F4̄3m ZnS (100) with a P4₁2₁2 SiO₂ (001) overlayer by r2SCAN+rVV10 with HSE06 band edges => VBO (SiO₂ − ZnS) -1.77 eV, CBO (SiO₂ − ZnS) 2.38 eV [experimental value: the interface of SiO2 with ZnS: valence band offset 2.8 eV (ZnS's edge is the higher, (111) face)]
R3m NiS(10-11) on P42/mnm MgF2(100) by r2SCAN+rVV10 with HSE06 band edges (remark: this method failed a lab check: a barrier's change between two metals on one substrate) => n-SBH 3.19 eV, p-SBH 6.44 eV
P4̄m2 Ga₂AsP (100) [zincblende (110)] deposited on F4̄3m ZnS (110) by r2SCAN+rVV10 => work of separation per unit area 1.69 J m-2, minimum distance across the interface d_min 2.32 angstrom, potential step due to the interface dipole -0.0171 eV
P4₂/mnm CrO₂ (100) deposited on Fm3̄m MgO (100) by r2SCAN+rVV10 (remark: this method failed a lab check: work of separation) => work of separation per unit area 0.924 J m-2
Im3̄m Mo (110) deposited on I4̄2m Ag₂ZnSnS₄ (103) by r2SCAN+rVV10 (remark: this method failed a lab check: work of separation) => work of separation per unit area 2.89 J m-2
Pnma ZrPtGe (101) deposited on I4/mcm Ba₃SiO₅ (112) by r2SCAN+rVV10 => minimum distance across the interface d_min 2.09 angstrom, potential step due to the interface dipole 3.45 eV
Ir (001)–HfO₂ (110) (polar orthorhombic hafnia structure) interface by r2SCAN+rVV10 with HSE06 band edges => n-SBH 3.13 eV
Li-Tl compound Li₂Tl [No. 63] by r2SCAN meta-GGA => formation energy from the elements -0.28 eV atom⁻¹
I4/mmm MoSi₂ (001) contact on P4/nmm BaHfN₂ (001) by r2SCAN+rVV10 with HSE06 band edges (remark: this method failed a lab check: a barrier's change between two metals on one substrate) => n-SBH 1.79 eV, p-SBH 0.351 eV
Fm3̄m SrTe (100) deposited on I4̄2d CuGaSe₂ (110) by r2SCAN+rVV10 => work of separation per unit area 0.382 J m-2, minimum distance across the interface d_min 2.68 angstrom, potential step due to the interface dipole -1.21 eV
C2/m TaSb2(20-1) on Fm-3m KCl(100) by r2SCAN+rVV10 with HSE06 band edges (remark: this method failed a lab check: a barrier's change between two metals on one substrate) => n-SBH 4.01 eV, p-SBH 2.58 eV
Pnma HfSi (210) contact on Pca2₁ ZrO₂ (100) by r2SCAN+rVV10 with HSE06 band edges (remark: this method failed a lab check: a barrier's change between two metals on one substrate) => n-SBH 1.47 eV, p-SBH 4.03 eV
P4₂/mnm GeO₂ (110) deposited on F4̄3m BP (110) by r2SCAN+rVV10 => work of separation per unit area 0.947 J m-2, minimum distance across the interface d_min 1.42 angstrom, potential step due to the interface dipole 0.936 eV
Pbcn Mo2C(101) on P63/mmc Sm(0001) by r2SCAN+rVV10 => work of separation per unit area 3.67 J m-2, minimum distance across the interface d_min 2.46 angstrom, contact potential difference Φ(Mo₂C) − Φ(Sm) 0.891 eV
F4̄3m InP (110) with a P3̄m1 HfSe₂ (0001) overlayer by r2SCAN+rVV10 with HSE06 band edges => VBO (HfSe₂ − InP) -0.226 eV, CBO (HfSe₂ − InP) -0.609 eV
R3̄ TiNb₃O₆ (112̄0) with a C2/c LaNbO₄ (110) overlayer by r2SCAN+rVV10 with HSE06 band edges => VBO (LaNbO₄ − TiNb₃O₆) -1.81 eV, CBO (LaNbO₄ − TiNb₃O₆) 2.10 eV